{"compound": "manganese sodium zinc nitride Mn6NaZnN2", "space_group": "P4/mmm", "method": "DFT-LDA", "density [g/cm3]": 6.998, "nearest-neighbor distance averaged over all atoms [Å]": 2.022, "lattice parameter a [Å]": 3.728, "lattice constant c [Å]": 7.615, "mean Na-site bond distance (CN = 12) [Å]": 2.747}
{"compound": "ordered Mg0.5Hg0.5S", "space_group": "R3m", "method": "MACE-MPA-0 (machine-learned potential)", "E_form [eV/atom]": -0.8}
{"compound": "Sn2Pt2S7Se", "space_group": "Cm", "method": "PET-OMat-S (machine-learned potential)", "E_form [eV/atom]": -0.4}
{"compound": "ZnCdGaIn3O8", "space_group": "R3m", "method": "DFT (PBEsol)", "calculated band-gap energy [eV]": 1.2}